Within PET-MAD-S 1.6 (machine-learned potential), SrCu4Sn2 in I4/mcm (+1.2% biaxial strain in the (001) plane) is found to have a cell volume per atom of 18.8 A^3/atom.